MACE-MPA-0 (machine-learned potential) run on PbZn4Te5 (No. 139) (remark: without LO-TO splitting) finished: highest phonon wavenumber at q = 0 (without LO–TO splitting) = 162 cm^-1
PET-OMat-S (machine-learned potential) run on CsSiS3 (No. 2) finished: formation energy per atom = -0.88 eV atom⁻¹
PBEsol run on O3-NaCoO2 (R-3m), +1% uniaxial strain along [1-100], other dimensions held (remark: doubtful) finished: electron band mass = 1.08 m_e
LDA run on Ti4CoAg3 (No. 123) finished: magnetization M = 0.00 Bohr magnetons per atom